First-principles data

We ran rev-vdW-DF2 on the reaction MoOBr* → MoBr* + O* on Mo(111) (remark: this method missed its lab check) and found that its ETS − EIS, with the adsorbed reactant as initial state is 0.76 eV.
We ran optB88-vdW//rev-vdW-DF2 on the surface reaction HCOOH_ads → CHOH_ads + O_ads on Rh(111) with 6.0 × 10¹⁴ cm⁻² of preadsorbed Cl (in-plane cell area 1.01 nm²) (remark: the same calculation in rev-vdW-DF2 missed its lab check on clean surfaces' barriers) and found that its ETS − EIS, with the adsorbed reactant as initial state is 1.56 eV, its reverse activation energy relative to the separately adsorbed products is 0.76 eV, its transition-state energy referenced to the vapour-phase reactant is 0.78 eV and its ΔEa,app (covered − clean), with gas-phase reference states is 0.51 eV.